Simulation summary

- AgMgYLa [F4̄3m, cubic]: r2SCAN meta-GGA average atomic basin volume of lanthanum from Bader analysis 27.8 Å3, average atomic basin volume of yttrium from Bader analysis 21.7 Å3, average atomic basin volume of magnesium from Bader analysis 26.1 Å3, average atomic basin volume of silver from Bader analysis 35.4 Å3
- Y8InSb3Te4 [R-3m]: r2SCAN+rVV10 total DOS at the Fermi energy calculated with SOC 0.31 per eV per atom
- Rb2PdS2 [Immm]: r2SCAN+rVV10 me* along a 0.51 m_0, conduction-band effective mass along b 0.91 m_0, electron effective mass along [001] 13 m_0
- AmLi₃P₂ [P3̄m1, trigonal]: r2SCAN meta-GGA calculated band gap with SOC 0.00 eV
- Fe₄ScB [P6/mmm, hexagonal]: r2SCAN meta-GGA unscreened intraband plasma energy 3.62 eV, lowest principal unscreened plasma frequency 2.82 eV, lowest plasmon energy 16.33 eV, plasmonic figure of merit −ε′/ε″ at 633 nm 0.09, solar-weighted absorptance of an optically thick sample 40 %, VLT (10 nm film) 22 %
- Ga₂MgP₂ [P6₃/mmc, hexagonal]: r2SCAN meta-GGA Bader partial charge averaged over Mg sites 1.67 e, Bader partial charge averaged over Ga sites 0.65 e, Bader partial charge averaged over P sites -1.48 e
- ordered Cu₄Se₀.₅S₂.₅ [F4̄3m, cubic]: r2SCAN meta-GGA unscreened intraband plasma energy 2.21 eV, lowest plasmon energy 1.77 eV, width of the transparent window on the high-energy side of the plasmon 0.25 eV, solar-weighted absorptance of an optically thick sample 53 %, VLT (10 nm film) 78 %, average interband ε₂ between 800 and 2500 nm 27
- C₁₀H₁₀F₄N₃NbO [Cc, monoclinic]: r2SCAN+rVV10 electron effective mass 7.00 m_0